Computed values

formula  space group  system  method  remark  result
La2NiGe3  Pmm2  -  HSEsol  -  density of states within about 0.2 eV of the Fermi level 0.278 states/eV per atom
KN3  R-3m  -  WC  -  elastic Debye temperature 203.8 K
orthorhombic SrAgIn  No. 44  (001) biaxial strain, ε_∥ = -2.25%, ε_⊥ = 0  r²SCAN  without LO-TO splitting  highest zone-center phonon frequency 147 cm-1
orthorhombic ordered K2Si0.5Ge0.5As2  No. 23  -  MS2  doubtful: it includes the strain energy of another functional's geometry  formation energy -0.46 eV/atom
rhombohedral ordered Sc0.5In0.25Ga0.25N  No. 160  +0.8% uniaxial deformation along [0001]  r²SCAN  -  computed band gap 1.36 eV
trigonal InAl2P2As  No. 156  in the unit cell of GaAl2P2As  r²SCAN  -  computed band gap 1.49 eV
Zn3Se2Te  I-4m2  -  vdW-DF-C09  -  mean electron effective mass 0.08 m_e
orthorhombic SnPb3STeSe2  No. 25  +2% uniaxial deformation along [100]  optB88-vdW  without LO-TO splitting  highest zone-center phonon frequency 169 cm-1
CsRb3H4Se4  P1  -3% uniaxial strain along [100], other dimensions held  DD-RSH-CAM  -  computed band gap 5.22 eV
tetragonal CaAlSi  No. 129  -  r²SCAN  -  resistivity from phonons at 300 K (in the basal plane) 21.80 μΩ cm; resistivity from phonons at 300 K (along c) 47.88 μΩ cm; electron-phonon coupling constant λ 0.484; electrons' mean free path at 300 K 5.740 nm
orthorhombic Cd3SnSe2Te2  No. 42  -  PBEsol  -  lowest optical phonon at the zone centre (negative if imaginary) 16.89 cm⁻¹
tetragonal LuRuIn5  No. 123  -  MS1  -  density of states within about 0.2 eV of the Fermi level 0.388 states/eV per atom